Simulation summary

HSE06 hybrid DFT run on Ag4HfMg5 [P4/mmm], (110) facet, 8.9 Å film (remark: doubtful: it includes the strain energy of another functional's geometry) finished: γ_surf = 1.0 J/m²
r²SCANh run on ZnCd2S3 [Cc] finished: calculated VBM–CBM gap = 2.4 eV
r²SCAN+D3(BJ) run on Hf3ZrS5Se3 [P3m1], V substituting for Hf (site 2 of 3), 1 in 9 finished: ΔE_sub = 3.1 eV
MACE-MPA-0 (machine-learned potential) run on AlCoRuHf [F-43m] finished: Voigt–Reuss–Hill shear modulus = 95.10 GPa, Hill-averaged Young's modulus = 244.4 GPa, elastic constant C11 = 307.3 GPa, elastic constant C12 = 130.9 GPa, elastic constant C44 = 100.0 GPa, VRH Poisson's ratio = 0.285
vdW-DF2 run on Co5Mo [P-62m] finished: total magnetic moment per atom = 0.6 μB per atom
MS-PBEl run on WCr [P4/nmm], (001) surface, 12.0 Å film finished: near-Fermi-level density of states (DOS, window half-width ≈ 0.2 eV) = 1.001 states/eV per atom
AM05 run on InCa6O8 [Fm-3m], neutral In_Ca, 30-atom cell, from the pure elements (remark: doubtful: it includes the strain energy of another functional's geometry) finished: defect formation enthalpy ΔHf = 1.3 eV
DFT (PBEsol) run on GeSi3 [Pm] finished: calculated highest occupied to lowest unoccupied eigenvalue gap = 0.118 eV